{"compound": "KMgCuS₂", "space_group": "P2/c", "system": "+1.5% shear strain between [001] and [010]", "method": "DD-RSH-CAM", "calculated E_gap [eV]": 4.89}
{"compound": "In₃Ga₃Sb₅As", "space_group": "P3m1", "method": "DFT-HSE06", "calculated E_gap [eV]": 0.00}
{"compound": "Sc₃Zn₂Ga", "space_group": "P-3m1", "system": "-0.8% biaxial strain in the (0001) plane", "method": "DFT (LDA)", "calculated E_gap [eV]": 0.00}
{"compound": "Fr₂AgBiBr₂Cl₄", "space_group": "I4/mmm", "method": "GAM", "calculated E_gap [eV]": 1.97}